Simulation summary

PW91 predicts that GeSi₂O₆ [C222] (remark: doubtful: it includes the strain energy of another functional's geometry) has a formation energy per atom of -2.42 eV per atom.
DFT (PBEsol) gives AuZn2SbO4 [P2/m] (remark: doubtful) a formation energy per atom of -0.82 eV per atom.
rSCAN gives ordered AlSb₀.₂₅As₀.₇₅ [P4̄3m] a formation energy per atom of -0.52 eV per atom.
optB88-vdW predicts that MoSiC₂ [P6₃mc] (remark: doubtful: it includes the strain energy of another functional's geometry) has a formation energy per atom of 0.21 eV per atom.
DFT (LDA) gives vacancy-ordered double perovskite cesium hexachlorostannate a formation energy per atom of -1.85 eV per atom.
MACE-MPA-0 (machine-learned potential) gives ZrGe₂O₆ [C222] a formation energy per atom of -2.24 eV per atom.
DFT (r2SCAN) gives the strontium calcium zirconium oxide SrCaZr₂O₆ [Fm3̄m] a formation energy per atom of -3.47 eV per atom.
DFT (PBEsol) predicts that HfGeSi2O8 [P3m1] has a formation energy per atom of -2.65 eV per atom.